Calculated properties

With rev-vdW-DF2, we obtain for the reaction AlCl3* → AlCl2* + Cl* on Al-terminated RuAl(100) precovered with 5.6 Cl per nm² (1.07 nm² cell) (remark: the saddle has no imaginary mode on a rigid slab; the search may have missed a lower arrangement of the layer) a stretched Al-Cl bond length in the TS geometry (bond breaking) of 3.22 Å, a net adsorbate charge at the transition state from Bader analysis of -0.40 e and a zero-point energy correction to the forward activation energy of -0.02 eV.